Computed values

wurtzite aluminum nitride in P6₃mc, #186, complex formed by a nitrogen monovacancy and substitutional calcium on the aluminum site, charge +1, spin 1/2, about Cs symmetry, nucleus: Al with 4 N at 1.87 to 1.93 Å, 2.97 Å from the atom with the most spin, mean of 2 alike / HSE06 hybrid DFT (remark: the isotropic part lacks core polarization) / principal ²⁷Al hyperfine value (smallest in size) 7.10 MHz / principal ²⁷Al hyperfine value (middle in size) 7.21 MHz / principal ²⁷Al hyperfine value (largest in size) 8.73 MHz
elementary step Al(CH₃)Cl* + * → Al(CH₃)* + Cl* on NiAl(100) with Al termination / r2SCAN+rVV10//rev-vdW-DF2 (remark: the same calculation in rev-vdW-DF2 missed its lab check) / activation barrier from the adsorbed reactant 0.16 eV
hydrogen loss from adsorbed SiH₃Cl (SiH₃Cl* → SiH₂Cl* + H*) on the Si-terminated C54-TiSi₂(111) slab carrying 1.7 preadsorbed C₆H₆/nm², 1.82 nm² of surface per periodic cell / optB88-vdW//rev-vdW-DF2 (remark: not checked against measurements; a pose with a barely broken bond is lower; an adsorbed state may be short-lived) / reaction energy (each species adsorbed separately) -0.52 eV
cyclo-CH₂CH₂CH₂CH₂CH₂CH₂ adsorbed on Pt(111) / detailed balance with unit sticking on optB88-vdW//rev-vdW-DF2 (remark: the same calculation in rev-vdW-DF2 missed its lab check on binding energies) / log10 of the desorption rate constant in s⁻¹ (200 °C) 6.3 / log10 of the desorption rate constant in s⁻¹ (300 °C) 7.9 / log10 of the desorption rate constant in s⁻¹ (400 °C) 9.0
amorphous Al₂O₃ with 7.2 OH groups/nm², Ru atom (in a molecule with no bond to the surface; bonded to 7 C) of intact adsorbed tricarbonyl(2,3-dimethylbutadiene)ruthenium, areal coverage of 0.90 per square nanometer / PBEsol ΔSCF on r2SCAN+rVV10 geometries (remark: not checked against measurements; one small patch, and a learned potential made the glass; the surface is metastable, as it has a lower form; less sure for a transition metal in a compound) / core-level Ru 3d5/2 binding-energy shift (relative to Ru bonded to 7 C in gaseous Ru(dmbd)(CO)3) -0.29 eV
surface dissociation step Al(C₂H₅)Cl₂* + * → Al(C₂H₅)Cl* + Cl* on Al/Ru-terminated RuAl(110) / harmonic transition-state theory on optB88-vdW//rev-vdW-DF2 (remark: the same calculation in rev-vdW-DF2 missed its lab check on barriers; the saddle is mainly another motion than the bond's breaking) / log10 of the forward rate constant in s⁻¹ (200 °C) 10.5 / log10 of the forward rate constant in s⁻¹ (300 °C) 11.0 / log10 of the forward rate constant in s⁻¹ (400 °C) 11.3 / log10 of the backward rate constant in s⁻¹ (300 °C, per site at unit coverages) 12.2 / log10 of the reaction probability per collision from the gas (300 °C) 0.0
AlOs in Pm3̄m, #221, substitutional tin on the osmium site, Δμ_i ≤ 0 and vacancy E_f ≥ 0 as the only bounds on the rich limits, no limits from other compounds / PBEsol on r2SCAN geometries (remark: not checked against measurements) / solution energy (Os-rich, Sn from bulk Sn) 1.23 eV / solution energy (Al-rich, Sn from bulk Sn) 0.53 eV
intermediate in the gas-phase ligand-exchange reaction RuCl₄ + AlI₃ → RuCl₃I + AlClI₂, 2S+1 = 1, both reactant-side and product-side bonds present / PW6B95-D3(BJ)//ωB97X-D3(BJ) (remark: not checked against measurements; a ground state's spin is unsure; spin-contaminated) / enthalpy at 298 K relative to the separated reactants -109.2 kJ/mol
bare hexagonal La₂O₃(0001), ordered monolayer of the sulfonic acid C10H5F17O3S (R-SO3H → RSO3* + H*, R = 1H,1H,2H,2H-perfluorodecyl, H* on a surface anion), 2.49 molecules/nm², 1 per cell / optB88-vdW on rev-vdW-DF2 geometries (remark: not checked against measurements; includes a rearrangement of the surface) / reaction energy per molecule (from the uncoated surface and the gas, negative if favourable) -3.79 eV
cubic diamond (carbon), substitutional platinum atom, lowest-energy structure taken separately for each charge / HSE06 hybrid DFT (remark: the spin is unsure) / transition level above valence band (+1/0) 2.43 eV / pressure coefficient of the transition level's height above the valence band (+1/0) 3 meV/GPa / pressure coefficient of the transition level's depth below the conduction band (+1/0) 2 meV/GPa
the reaction Cu(hfac)(cod)* + H* → Cu(cod)* + Hhfac* on Al/Cu-terminated η2-CuAl(001) (axes b < c < a), Hhfac: hexafluoroacetylacetone (enol), cod: 1,5-cyclooctadiene, hfac: hexafluoroacetylacetonate / RPBE//rev-vdW-DF2 (remark: this method puts whole depositions too far uphill; an adsorbed state has a lower form, perhaps behind a barrier) / reaction energy (each species adsorbed separately) -0.17 eV
As-doped wurtzite GaN (4.17% anion substitution), variable-cell relaxation to zero stress, Ga₄₈N₄₆As₂ supercell / DFT-LDA (remark: the same calculation in r2SCAN+rVV10 missed its lab check) / optical permittivity perpendicular to c 6.01 / optical permittivity along c 6.32
gas-phase protolysis ScCp2Cl + HBr → ScCp2Br + HCl / ωB97X-D3(BJ) / Sc-Br distance (new bond in the first product) 2.52 Å / Sc-Br Mayer bond order (new bond in the first product) 0.96 / Hirshfeld charge on the Sc in the first product 0.42 e / H-Cl distance (new bond in the second product) 1.28 Å / H-Cl Mayer bond order (new bond in the second product) 0.99
2×1 reconstruction of the clean Ge(001) surface, reaction Si3H8(g) → SiH(SiH3)2* + H* (dissociative adsorption; SiH(SiH3)2 goes to the Sn atom and H to the Ge atom) at neighbouring atoms of two dimers in one row (bare Ge and bare Sn), cell cross-section 2.56 nm² parallel to the surface / RPBE//r2SCAN+rVV10 (remark: r2SCAN+rVV10 missed its lab check on barriers; a state with two lone dangling bonds may have a lower, spin-polarized form) / activation barrier (from the adsorbed state) 0.38 eV / transition-state energy (relative to the separated reactants) 0.89 eV / reverse barrier 1.09 eV / overall barrier (largest rise from any state to a later one) 0.89 eV
amorphous In-Ga-Zn-O (In:Ga:Zn = 3:1:1), Zn atom (bonded to 4 O; 2.51 Å from the defect) at interstitial H (charge -1; as a hydroxyl; nearest metals Zn at 2.5 Å, In at 2.6 Å, In at 2.6 Å, Ga at 2.6 Å and In at 2.9 Å) / HSE06 on r2SCAN geometries (remark: such values missed their lab check; a learned potential made the glass; metals trap two of the electrons, and in HSE06 such forms are almost never as stable as charge +1; includes a lasting rearrangement of the glass) / quadrupole coupling C_Q of ⁶⁷Zn -25.0 MHz
fluorinated m-ZrO₂(1̄11) with 18.0 F/nm², reaction Zr(acac)* + 3 F* → Zr vacancy + ZrF3(acac)(g) at a top Zr atom (originally bonded to 6 F; already out on the surface, 6.4 Å from its lattice site), for a reconstructed variant of the surface, lateral cell area 1.33 nm² / HSE06-D3(BJ)//r2SCAN+rVV10 (remark: not checked against measurements; includes a rearrangement of the surface; the surface has many rebuilt forms, and lower ones may exist; the surface is metastable, as it has a lower form) / desorption energy of the etch product 3.25 eV
bare Ge(100) p(2×2) surface with tilted dimers, N atom (in C2H6N; bonded to 2 C, and to Ge of the surface) of the adsorbed product of the step Hf(NMe2)3* → Hf(NMe2)2* + NMe2* (earlier: Hf(NMe2)4 dissociates at its bond to NMe2), areal coverage of 0.78 per square nanometer / r2SCAN ΔSCF on r2SCAN+rVV10 geometries (remark: its lab check passed, but had no case like this; the product may have lower forms) / core-level N 1s binding energy (from the vacuum level of the adsorbate-free surface, calibrated to one measured line) 402.73 eV
initially bare β-Si3N4(10-10), then modified (added HF: 0.8 per nm²), recoil ejection of H from the surface, kick along the outward normal to the H atom, which has 1 H-N bond to the surface and lies 1.33 Å below the highest atom, 1.32 nm² cell at 0 K, one trajectory after a recoil of 4.832 eV / r2SCAN molecular dynamics / gain in potential energy (at 1.9 fs) 1.81 eV / gain in potential energy (at 4.7 fs) 3.80 eV / gain in potential energy (at 12.92 fs) 4.17 eV / gain in potential energy (at 22.79 fs) 4.08 eV
Mg atom dissolved interstitially in amorphous ZrSiO₄, charge: +2, configurational average over supercells / r2SCAN meta-GGA (remark: not checked against measurements; a learned potential made the glass) / barrier to migrate 10 Å from its lowest site 1.92 eV
reaction Ir(MeCp)(cod)* → Ir(cyclo[C(CH2)CHCHCHCH])(cod)* + H* on Ir(211) precovered with 7.7 CO per nm², 1.82 nm² cell, cod: 1,5-cyclooctadiene / rev-vdW-DF2 / C-H distance in the transition state (breaking bond) 1.43 Å / magnitude of the transition state's imaginary frequency (rigid slab) 487 cm-1 / net Bader charge on the adsorbate in the transition state 0.53 e / zero-point correction to the forward barrier -0.11 eV
amorphous InGaZnO₄ with 6.9 OH/nm², band of the antisymmetric Si-C stretch of CH3 bonded to Si (mixed with the rock of CH3 bonded to Si; 2 modes per cell) at the reacting site after the step O-H* + SiMe3(NMe2) → O-SiMe3* + HNMe2, cell covering 1.2 square nanometres / r2SCAN+rVV10 (remark: not checked against measurements; one small patch, and a learned potential made the glass; the product may have lower forms) / infrared intensity (per cell, field normal to the surface) 1.1 km/mol
cubic boron nitride, complex formed by a nitrogen monovacancy and substitutional magnesium on the boron site, charge 0, atom: N with 3 B at 1.50 Å and 1 Mg at 1.91 Å, 1.9 Å from the defect / r2SCAN ΔSCF (remark: such values missed their lab check) / core-level N 1s binding-energy shift (relative to the perfect crystal) -1.54 eV / initial-state part of the N 1s shift (relative to the perfect crystal) -1.73 eV / final-state (screening) part of the N 1s shift (relative to the perfect crystal) 0.19 eV
monoclinic HfO2 in P21/c, Sc on Hf's site next to interstitial Cu, charge +1, spin 1/2, about C1 symmetry, nucleus: Sc with 7 O at 2.05 to 2.33 Å and 1 Cu at 2.51 Å, part of the defect, 2.51 Å from the atom with the most spin / r2SCAN on HSE06 geometries (remark: transition-metal guests' couplings missed their lab check) / isotropic ⁴⁵Sc hyperfine coupling a -5.84 MHz / axial ⁴⁵Sc hyperfine coupling b (A∥ = a + 2b) 0.24 MHz
otherwise H-saturated Si(001)(2×1), reaction BH2* + H* → BH* + H2(g) (elimination from an adsorbed fragment; the group's H leaves with the other site's H) at neighbouring atoms of two dimers in one row (Si-BH2 and Si-H), cell cross-section 2.36 nm² parallel to the surface / r2SCAN+rVV10 (remark: not checked against measurements) / reaction energy (to the separated products) 1.07 eV
carbon-depositing step CHCCHCCHC* → CHCCHCCH* + C* on the (100) face of rhodium / harmonic transition-state theory on optB88-vdW//rev-vdW-DF2 (remark: the same calculation in rev-vdW-DF2 missed its lab check on barriers; the barrier may be too low, as DFT didn't follow the whole path) / log10 of the forward rate constant in s⁻¹ (200 °C) 2.5 / log10 of the forward rate constant in s⁻¹ (300 °C) 4.4 / log10 of the forward rate constant in s⁻¹ (400 °C) 5.7 / log10 of the backward rate constant in s⁻¹ (300 °C, per site at unit coverages) 1.9
acid hydrolysis of the Zr–O bond in the ZrO₂ cluster model Zr(OH)₃-OZr(OH)₃ by aqueous H₃O⁺, hydrolytic pathway, 1 M etchant, 3 added explicit waters / PBE0-D3(BJ)/SMD//B3LYP-D4 (remark: this method missed its lab check; the metal has fewer neighbors than in many solids, so may react far more easily than its film; the metal may hold too few waters; ωB97M-V's barriers on metals are below measured ones; forms with a further bridge, which can be much lower, were left out) / Gibbs energy barrier at 25 °C (largest rise from the reactants or any minimum reached first) 44.2 kJ/mol
the gas-phase protolysis W(NH2)Cl4 + NH3 → W(NH2)2Cl3 + HCl / ωB97X-D3(BJ) / H-Cl distance (new bond in the second product) 1.28 Å / H-Cl Mayer bond order (new bond in the second product) 0.99
copper in Fm3̄m, #225, cobalt atoms randomly occupying copper lattice sites, 12.0 defects per 100 lattice sites, initialized ferromagnetically / GGA-PBEsol (remark: from only two cells) / density 9.36 g/cm³ / volume change from the perfect crystal with as many sites (uncertain by 0.5 points or more) -0.8 %
polar Pca2₁ phase of HfO₂ with 6.25 cat.% Ca and compensating vacancies on 3.12% of O sites, epitaxially strained to the (001) plane of the polar phase at 0% biaxial strain, in its own lowest-energy orientation, single Hf₃₀Ca₂O₆₂ SQS / GGA-PBEsol (remark: not checked against measurements) / shortest edge of the pseudocubic cell 5.022 Å / middle edge of the pseudocubic cell 5.083 Å / longest edge of the pseudocubic cell 5.238 Å
gallium zinc oxide (amorphous, 1 Ga per 5 Zn), O atom (neighbours Ga at 1.80 Å (which has 4 O), Zn at 1.89 Å (4 O), Zn at 1.98 Å (4 O)), melt-quench model no. 3, without defects, 1 eV smearing, energy calibration from the experimental ZnO peak position / r2SCAN with a full core hole (remark: such values missed their lab check; a learned potential made the glass) / onset of the O K-edge absorption (where the cross-section reaches 0.25 Mb) 532.09 eV / centroid of the O K-edge absorption (over 528 to 548 eV) 538.57 eV / peak energy of the O K-edge absorption (1st of 2 peaks) 536.5 eV / peak energy of the O K-edge absorption (2nd of 2 peaks) 544.9 eV
MoOCl3 adsorbed on Mo(110) precovered with 10.7 CO per nm², 1.12 nm² cell / rev-vdW-DF2 (remark: an adsorbed state may be short-lived; it may split as it lands) / net Bader charge on the adsorbate -0.74 e / work function change on adsorption 0.07 eV / highest harmonic wavenumber of the adsorbate 578 cm-1
Si–H bond-breaking reaction of the model silicon cluster Si(SiH₃)₂F-H with NH₂O⁻ in water, microsolvated by 3 extra waters, 1 mol/L etchant, associative route / ωB97M-V/C-PCM//B3LYP-D4 (remark: this method missed its lab check; the change with temperature is unreliable) / log10 of the Eyring rate per bond in s⁻¹ (80 °C, 1 mol/L of etchant) 1.1